{"compound": "N,N-dimethylsilylamine adsorbed on clean Ti(0001)", "system": "coverage 0.84 per nm², reacted: split into SiC2H6N (on Ti) and 3 × H (on Ti), 3 Si-H bonds opened", "method": "rev-vdW-DF2", "remark": "the program warned about an electronic state", "shortest bond from adsorbate Si to surface Ti [Å]": 2.51}
{"compound": "SiH3(NMe2) adsorbed on bare TiN(111), ending in Ti", "system": "non-dissociative adsorption, θ = 1.08 nm⁻²", "method": "r2SCAN+rVV10", "remark": "the slab's magnetism is unchecked; the slab's magnetism is probably much exaggerated; at best metastable, as a reacted form is lower in r2SCAN+rVV10", "shortest bond from adsorbate Si to surface Ti [Å]": 2.54, "shortest bond from adsorbate N to surface Ti [Å]": 2.24, "shortest bond from adsorbate H to surface Ti [Å]": 1.84, "largest Δd(Si-H) on adsorption [Å]": 0.223, "largest Δd(Si-N) on adsorption [Å]": 0.141, "largest Δd(C-N) on adsorption [Å]": 0.024}
{"compound": "SiBrI2(ads) on the mixed Si–Ti termination of C54-TiSi2(131) (unit cell edges a < b < c)", "method": "rev-vdW-DF2", "remark": "some starts fell apart, so it may be short-lived", "shortest Si–Ti bond length between adsorbate and surface [Å]": 2.54, "nearest-neighbour distance from adsorbate Si to surface Si [Å]": 2.86, "shortest I–Ti bond length between adsorbate and surface [Å]": 2.71, "intramolecular Br–Si bond length of the adsorbed species [Å]": 2.27, "length of the longest Si-I bond within the adsorbed species [Å]": 2.90}
{"compound": "SiI2N(CH3)2 adsorbed on the Si-terminated TiSi(210) surface (b < c < a)", "method": "rev-vdW-DF2", "remark": "some starts fell apart, so it may be short-lived", "shortest Si–Ti bond length between adsorbate and surface [Å]": 2.49, "shortest I–Ti bond length between adsorbate and surface [Å]": 2.81, "intramolecular C–N bond length of the adsorbed species [Å]": 1.46, "intramolecular N–Si bond length of the adsorbed species [Å]": 1.73, "length of the longest Si-I bond within the adsorbed species [Å]": 2.92}
{"compound": "SiF(ads) on Ti5Si3(0001) with Si/Ti termination", "method": "rev-vdW-DF2", "remark": "the program warned about an electronic state", "shortest Si–Ti bond length between adsorbate and surface [Å]": 2.46, "nearest-neighbour distance from adsorbate Si to surface Si [Å]": 2.50, "intramolecular F–Si bond length of the adsorbed species [Å]": 1.63}